Simulation summary

RPBE-D3//r2SCAN+rVV10 run on HNEt2 adsorbed on α-cristobalite SiO2(101) with 4.9 single silanols per nm², coverage 0.61 per nm², reacted: C4H12N (with H from the surface, unbound) (remark: the same calculation in r2SCAN+rVV10 missed its lab check; other products may be lower) finished: reactive adsorption energy from the gas (negative if exothermic) = -1.04 eV
ωB97M-V//r2SCAN+rVV10 run on Ti(OMe)4 adsorbed on Si(100)-(2×1), with one OH and one H on each dimer, and every OH on the same side of the row, coverage 0.85 per nm², reacted: TiC4H13O5 (with OH from the surface, on Si) (remark: not checked against measurements; counts from the monomer, though the vapour can be largely dimers; other products may be lower) finished: reactive adsorption energy from the gas (negative if exothermic) = -1.18 eV